- Zn$_5$OSe$_4$ [I$\bar{4}$m2]: PBEsol conduction-band effective mass 0.09 mₑ
- BaMgPH [P63mc], -3% biaxial strain in the (0001) plane, other dimensions held: PBEsol calculated lowest direct band-gap energy E$_{dir}$ 1.363 eV
- Pb$_4$Se$_3$Te [Cmmm]: HSE12 cell volume per atom 30.6 A^3/atom
- Heusler Co$_2$MnGa [Fm$\bar{3}$m], +1% biaxial strain in the (111) plane: vdW-DF-cx average DOS within approximately ±0.2 eV of the Fermi level 0.607 states/eV per atom, average band velocity magnitude at E$_F$ 1.841 10⁵ m/s, degree of spin polarisation around E$_F$ 70.23 %, maximum local spin moment 2.723 Bohr magnetons [experiment: unstrained Co2MnGa (L21, Fm-3m): ordered moment = 3 μB (for Mn)]
- ZrTi3S8 [R-3m]: SevenNet-0 (machine-learned potential) (remark: doubtful: the cell and its end members may not have kept one structure) formation energy referenced to the Fd$\bar{3}$m phases of TiS$_2$ and ZrS$_2$ 10.83 meV atom⁻¹
- cesium gold cadmium iodide Cs$_2$AuCdI [P4/nmm]: PBEsol (remark: without LO-TO splitting) highest Γ-point phonon frequency 133 cm^-1
- lead cadmium tin sulfide PbCdSnS$_3$ [P3m1]: HSE06 cell volume per atom 23.8 A^3/atom
- scandium gallium aluminum nitride ScGaAl$_2$N$_4$ [Cmmm], +2.4% uniaxial strain along [100]: r2SCAN cell volume per atom 9.5 A^3/atom
- Pd-Ag-Sn compound PdAg$_2$Sn$_4$ [R$\bar{3}$m], on the lattice of PdCu2Sn4: LDA average DOS within approximately ±0.2 eV of the Fermi level 0.377 states/eV per atom
- Pb2AsI [R-3m]: HSE06 (remark: doubtful: it includes the strain energy of another functional's geometry) ΔH$_f$ -0.37 eV per atom
- gallium aluminum oxide Ga$_2$Al$_3$O$_8$ [C2/m], +1% biaxial strain in the (010) plane: r2SCAN lattice parameter along the a axis 9.825 angstrom, cell parameter along the b axis 5.676 angstrom, lattice parameter c 4.945 angstrom, density ρ 4.517 g/cm^3, average nearest-neighbor distance 1.861 angstrom, shortest Al–X distance (X in the first shell) 1.870 angstrom
- Ge$_3$SeS$_5$ [R3], on the lattice of Pt3SeS5: HSE06+D3(BJ) (remark: doubtful: it relaxed to a cell whose proportions differ from the given one's by over 8%) average DOS within approximately ±0.2 eV of the Fermi level 0.067 states/eV per atom
- BaSrAu$_2$Ga$_2$Sn$_4$ [Amm2]: rVV10 (remark: doubtful) average DOS within approximately ±0.2 eV of the Fermi level 0.374 states/eV per atom
- Sb3Al3N2As4 [P3m1]: HSE06 calculated band gap 0.00 eV
- Y-Cu-Zn compound Y$_2$Cu$_2$Zn [Immm], on the lattice of Y2Pt2Zn: PBEsol average DOS within approximately ±0.2 eV of the Fermi level 0.830 states/eV per atom, intraband plasma frequency ω$_p$ (isotropic average) 3.952 eV, mean ρ$_0$ × λ over crystal directions 12.95 10⁻¹⁶ Ω m²
- scandium manganese gold carbide Sc$_2$MnAuC [P4/mmm], at 2 GPa: PBEsol (remark: not the ground state) average DOS within approximately ±0.2 eV of the Fermi level 0.700 states/eV per atom, maximum local spin moment 0.000 Bohr magnetons